DFT results

compound & space group & case & functional & remark & net spin on all the Li atoms [electrons] & net spin on all the Mg atoms [electrons] & net spin on all the Na atoms [electrons] & net spin on all the O atoms [electrons] \\
\hline
MgO & Fm-3m & Li on Mg's site next to Na on Mg's site, charge -1, spin 1/2, about Cs symmetry & PBEsol on HSE06 geometries & HSE06, which gave the structure, may spread the hole too far & 0.00 & -0.01 & 0.00 & 1.01 \\